crystal, method, remark, result
K2PtS2(011) covered by NaYS2(10-14), r2SCAN+rVV10, -, work of separation (WoS) 0.393 J/m^2; minimum atom–atom distance between film and substrate 3.05 Å; interfacial dipole shift 0.882 eV
hexagonal GaN(11-20) covered by LaN(100), r2SCAN+rVV10, -, work of separation (WoS) 2.51 J/m^2; minimum atom–atom distance between film and substrate 2.07 Å; interfacial dipole shift -2.92 eV
FePt(001) covered by Li(100), r2SCAN+rVV10, -, work of separation (WoS) 3.16 J/m^2; minimum atom–atom distance between film and substrate 2.57 Å; interfacial contact potential -2.06 eV
K2UO4(001) covered by NaBr(100), r2SCAN+rVV10, -, work of separation (WoS) 0.434 J/m^2; minimum atom–atom distance between film and substrate 2.61 Å; interfacial dipole shift 1.93 eV
LiTa3O8(010) covered by BaMg2Bi2(10-11), r2SCAN+rVV10, -, work of separation (WoS) 0.907 J/m^2; minimum atom–atom distance between film and substrate 2.01 Å; interfacial dipole shift -0.711 eV
"Ga2AsP(100) [zincblende (110)] covered by Sr2TiO4(001), fit 2", r2SCAN+rVV10, -, work of separation (WoS) 0.942 J/m^2; minimum atom–atom distance between film and substrate 1.89 Å; interfacial dipole shift -3.02 eV
ScPd3(111) covered by Mo5Si3(101), r2SCAN+rVV10, -, work of separation (WoS) 3.86 J/m^2; minimum atom–atom distance between film and substrate 2.41 Å; interfacial contact potential -0.00542 eV
CaHI(001) covered by TiN(100), r2SCAN+rVV10, this method failed a lab check: work of separation, work of separation (WoS) 0.339 J/m^2
BaSnO3(110) covered by La2O2Te(103), r2SCAN+rVV10, -, work of separation (WoS) 1.49 J/m^2; minimum atom–atom distance between film and substrate 2.10 Å; interfacial dipole shift -0.641 eV
Cmcm Fe3Al2Si4(010) on Fm-3m Th(110), r2SCAN+rVV10, -, work of separation (WoS) 3.37 J/m^2; minimum atom–atom distance between film and substrate 2.81 Å; interfacial contact potential 0.685 eV
I-4 Ni3P(101) on P63/mmc V2AlC(0001), r2SCAN+rVV10, -, work of separation (WoS) 4.84 J/m^2; minimum atom–atom distance between film and substrate 2.33 Å; interfacial contact potential -0.0247 eV
RuAl(111) covered by Hf(0001), r2SCAN+rVV10, -, work of separation (WoS) 5.69 J/m^2; minimum atom–atom distance between film and substrate 2.34 Å; interfacial contact potential 0.110 eV
Zr5Al3C(0001) covered by TaSi2(0001), r2SCAN+rVV10, -, work of separation (WoS) 3.72 J/m^2; minimum atom–atom distance between film and substrate 2.43 Å; interfacial contact potential 0.111 eV
"RuAl(100) covered by Ti3Al(0001), fit 2", r2SCAN+rVV10, -, work of separation (WoS) 6.29 J/m^2; minimum atom–atom distance between film and substrate 2.34 Å; interfacial contact potential -0.328 eV
"V(100) covered by TiC(100), fit 2", r2SCAN+rVV10, -, work of separation (WoS) 3.62 J/m^2; minimum atom–atom distance between film and substrate 2.08 Å; interfacial contact potential 0.703 eV
SrTiO3(100) covered by CuS(0001), r2SCAN+rVV10, this method failed a lab check: work of separation, work of separation (WoS) 0.832 J/m^2